{"formula": "ordered YAs0.25P0.5Sb0.25", "sg": "Imma, #74", "case": "Imma atomic arrangement with 62% mixed pairs", "xc": "MACE-MPA-0 (machine-learned potential)", "formation energy [eV per atom]": -1.4}
{"formula": "CaNS3", "sg": "R-3, #148", "xc": "r2SCAN+rVV10", "remark": "doubtful: it includes the strain energy of another functional's geometry", "formation energy [eV per atom]": -0.6}
{"formula": "K2CO3", "sg": "P21/m", "xc": "DFT (LDA)", "remark": "doubtful: it includes the strain energy of another functional's geometry", "formation energy [eV per atom]": -2.0, "experimental value": "K2CO3 (P21/c): formation enthalpy = -1151 kJ/mol (298 K)"}
{"formula": "ordered Sn0.4375Ge0.4375Si0.125", "sg": "P3m1, #156", "xc": "LAK", "remark": "doubtful: it includes the strain energy of another functional's geometry", "formation energy [eV per atom]": 0.1}
{"formula": "Ba4PtAu", "sg": "C2/m, #12", "xc": "DFT-HSE06", "formation energy [eV per atom]": -0.6}
{"formula": "Na2TlInI4", "sg": "Imma, #74", "xc": "DFT-r2SCAN", "formation energy [eV per atom]": -1.2}
{"formula": "WSe3", "sg": "C2/m, #12", "xc": "DFT-PBEsol", "formation energy [eV per atom]": -0.1}
{"formula": "RuRhNiAg", "sg": "Cmm2, #35", "xc": "DFT-PBEsol", "formation energy [eV per atom]": 0.4}
{"formula": "TaPt2Ni", "sg": "I-4m2, #119", "xc": "rev-vdW-DF2", "formation energy [eV per atom]": -0.6}
{"formula": "SnC2N2Te2", "sg": "P-1, #2", "xc": "MACE-MPA-0 (machine-learned potential)", "remark": "doubtful: it includes the strain energy of another functional's geometry", "formation energy [eV per atom]": 0.3}
{"formula": "BaY2Se3", "sg": "P-3m1, #164", "case": "P-3m1 atomic arrangement", "xc": "DFT-HSE06", "remark": "doubtful: it includes the strain energy of another functional's geometry", "formation energy [eV per atom]": -2.0}
{"formula": "C6F6", "sg": "P21/c", "xc": "PET-MAD-S 1.6+D3(BJ) (machine-learned potential)", "remark": "doubtful: it relaxed to a cell whose proportions differ from the given one's by over 8%", "formation energy [eV per atom]": -1.0}